DFT results

A vacancy of Al next to a vacancy of N in wurtzite AlN [P63mc] (charge +1, spin 1/2, about C1 symmetry, nucleus: N with 3 Al at 1.86 to 1.88 Å, with the most spin) was studied in DFT-HSE06, where its ¹⁴N isotropic hyperfine coupling constant equals 30.4 MHz, its ¹⁴N anisotropic hyperfine constant b (A∥ = a + 2b) equals 36.8 MHz, its e²Qq/h (¹⁴N) equals 5.45 MHz, its electric field gradient asymmetry parameter equals 0.04, its local spin population from Voronoi analysis equals 0.816 electrons and its s contribution to the site's PAW-sphere spin magnetisation equals 0.021 electrons.

Within DFT-HSE06, a C dopant on a N site adjacent to a Ge dopant on a Si site in β-trisilicon tetranitride (charge 0, spin 1/2, on the N site with 3 Si at a mean 1.73 Å, about Cs symmetry, nucleus: N with 2 Si at 1.72 Å and 1 Ge at 1.82 Å, 3.02 Å from the atom with the most spin, mean of 2 alike) is found to have a ¹⁴N isotropic hyperfine coupling constant of 1.45 MHz, a ¹⁴N anisotropic hyperfine constant b (A∥ = a + 2b) of 0.69 MHz, an e²Qq/h (¹⁴N) of -2.73 MHz, an electric field gradient asymmetry parameter of 0.47, a local spin population from Voronoi analysis of 0.010 electrons and a s contribution to the site's PAW-sphere spin magnetisation of 0.001 electrons.